Calculated properties

Crystal	Symmetry	System	Functional	Result
indium gallium aluminum nitride In$_{3}$Ga$_{4}$AlN$_{8}$	Pm, #6	-	GW (G₀W₀@r²SCAN)	calculated largest energy gap near the Fermi level 1.743 eV; calculated occupied-unoccupied gap 1.743 eV
Ba2BiTaO6	R-3	Pt substituting for Bi, 1 in 4	r²SCAN	total spin magnetic moment of the cell 1 μ_B; maximum local spin moment 0.711 μ_B